Simulation summary

| Compound | Symmetry | Theory | Remark | Formation energy per atom [eV atom⁻¹] |
|---|---|---|---|---|
| InTi$_2$LuC | P4/mmm, #123 | HSE06 | - | -0.5 |
| Ga2AlSbTe3 | Cm | r²SCAN | - | -0.4 |
| AlZnY$_2$ | Imm2, #44 | LDA | doubtful: it includes the strain energy of another functional's geometry | -0.3 |
| PdFeZr$_4$ | P4/mmm, #123 | SevenNet-l3i5 (machine-learned potential) | - | -0.3 |
| Zn$_2$Ag$_2$Eu | I4/mmm, #139 | r²SCAN | - | -0.2 |
| ordered Ga$_{1.5}$Al$_{0.5}$PBi | P3m1, #156 | HSE06 | doubtful: it includes the strain energy of another functional's geometry | -0.2 |
| In$_2$BP$_3$ | I$\bar{4}$m2, #119 | PBEsol | - | 0.0 |
| tetradymite (Bi2Te2S) | R-3m | vdW-DF-C09 | - | -0.4 |
| HgAsAlSeTe3 | P1, no. 1 | PBEsol+D3(BJ) | doubtful: it includes the strain energy of another functional's geometry | 0.0 |
| Sb$_3$AsO$_4$F$_4$ | P1, #1 | r2SCAN+D3(BJ) | - | -1.8 |
| AlTa$_3$B$_8$ | P6/mmm, #191 | r2SCAN+rVV10 | doubtful: it includes the strain energy of another functional's geometry | -0.5 |
| Li$_5$H$_4$F | C2/m, #12 | LDA | doubtful: it includes the strain energy of another functional's geometry | -1.1 |